First-principles data

PBE predicts that the MgAl2(010) surface (space group No. 65) (18.9 Å film) has a surface energy σ of 0.8 J/m2.
PBEsol predicts that the (110) surface of Co2PtNiAl4 (space group P4/mmm) (8.0 Å film) has a surface energy σ of 2.0 J/m2.
PBE gives the (010) surface of TaW (space group Cmmm) (4.6 Å film) a surface energy σ of 2.8 J/m2.
vdW-DF-cx predicts that the (010) surface of Ta2O5 (space group Cmmm) (19.5 Å film) has a surface energy σ of 0.9 J/m2.